Computed values

monoclinic ordered Na2Si0.5Ge0.5S2O [Cm, #8] by DFT (r2SCAN) (remark: doubtful: it includes the strain energy of another functional's geometry) -> formation energy -1.52 eV atom⁻¹
cubic ordered InSe0.75S0.25 [Pm-3m, #221] by PET-MAD-S 1.6 (machine-learned potential) -> formation energy -0.55 eV atom⁻¹
rhombohedral ordered Cd0.25Hg0.75Se0.125S0.125Te0.75 [R3m, #160] by DFT (PBEsol) -> formation energy -0.20 eV atom⁻¹
Mo4S3Se2Te3 [P3m1] by DFT-LDA (remark: doubtful: it includes the strain energy of another functional's geometry) -> formation energy -0.63 eV atom⁻¹
orthorhombic Hg2S2TeZn [Imm2, #44] by DFT (PBE) -> formation energy -0.30 eV atom⁻¹
orthorhombic CoMg4Ni [C222, #21] by RPBE (remark: doubtful: it includes the strain energy of another functional's geometry) -> formation energy -0.03 eV atom⁻¹
monoclinic ordered Al0.5In0.5N [Cm, #8] by DFT (r2SCAN) (remark: doubtful: it includes the strain energy of another functional's geometry) -> formation energy -0.84 eV atom⁻¹
tetragonal AsGe by DFT (PBE) -> formation energy 0.04 eV atom⁻¹
monoclinic GePdPtSi [P2_1/m, #11] by DFT (r2SCAN) (remark: doubtful: it includes the strain energy of another functional's geometry) -> formation energy -0.55 eV atom⁻¹
orthorhombic Hg2Te3Zn [Imm2, #44] by PET-OMat-S (machine-learned potential) -> formation energy -0.26 eV atom⁻¹
monoclinic AsBi2SbSeTe5 [Pm, #6] by SevenNet-l3i5 (machine-learned potential) (remark: doubtful: it includes the strain energy of another functional's geometry) -> formation energy -0.15 eV atom⁻¹
monoclinic Al4BGaN6 [Cm, #8] by MACE-MPA-0 (machine-learned potential) -> formation energy -1.10 eV atom⁻¹
trigonal Hg2MgS2Se [P3m1, #156] by PBE+D3(BJ) (remark: doubtful: it includes the strain energy of another functional's geometry) -> formation energy -0.61 eV atom⁻¹
TiNbCN [R3m] by vdW-DF-C09 (remark: doubtful: it includes the strain energy of another functional's geometry) -> formation energy -1.40 eV atom⁻¹
cubic Cl6Cs2Te [Fm-3m, #225] by rSCAN (remark: doubtful: it includes the strain energy of another functional's geometry) -> formation energy -1.47 eV atom⁻¹
orthorhombic CdIn2Se4 [Aem2, #39] by PET-MAD-S 1.6+D3(BJ) (machine-learned potential) -> formation energy -0.71 eV atom⁻¹
cubic HgPt3 [Pm-3m, #221] by DFT (r2SCAN) (remark: doubtful) -> formation energy 0.05 eV atom⁻¹
In2S2Se [C2] by PET-OMat-S (machine-learned potential) -> formation energy -0.50 eV atom⁻¹
TiSnS4 [C2/m] by PBE+D3(BJ) -> formation energy -0.89 eV atom⁻¹
InGaAl2As2Sb2 [Fmm2] by PET-OMAD-S (machine-learned potential) -> formation energy -0.20 eV atom⁻¹
cubic ordered GaSb0.75P0.25 [P-43m, #215] by DFT (r2SCAN) -> formation energy -0.25 eV atom⁻¹
monoclinic HfSi4Ta [P2_1/m, #11] by DFT (PBE) (remark: doubtful: it includes the strain energy of another functional's geometry) -> formation energy -0.39 eV atom⁻¹
monoclinic ordered PbS0.8Se0.2 [C2/m, #12] by DFT (PBE) -> formation energy -0.55 eV atom⁻¹
CuPt-ordered In0.5Ga0.5Sb by PET-MAD-S 1.6 (machine-learned potential) -> formation energy -0.21 eV atom⁻¹